Σ41 (338)[1-10] symmetric tilt grain boundary in bcc W / LAK + Landauer transport (remark: the same calculation in r2SCAN missed its lab check) / resistance–area product (RA) 1.37 fΩ m² / average electron reflection coefficient 50.5 % / Landauer conductance per unit area 0.3687 ×10¹⁵ S/m²
non-crystalline HfO2 with 6.7 surface OH groups per square nanometer, MoCl5 adsorbed on a full inhibitor layer of acetic acid (bound by AcOH + OH* → C2H3O2* + H2O; 6.7 per nm²), less one molecule per cell,, 1.19 nm² supercell / r2SCAN+rVV10 (remark: not checked against measurements; includes a rearrangement of the surface; one patch of a glass that a learned potential made) / adsorption energy for molecular (undissociated) adsorption, negative if favorable -1.48 eV
gaseous CFI, name: fluoroiodomethylene / ωB97M-V without VV10//ωB97X-D3(BJ) (remark: not checked against measurements) / rotationally averaged electronic polarisability in the static limit 7.72 Å³
electron-attachment-induced fragmentation of vapor-phase GeH2Br2 into GeHBr2⁻ and neutral H / r2SCAN-D4//ωB97X-D3(BJ) (remark: not checked against measurements) / thermochemical reaction threshold ΔE(0 K) 0.17 eV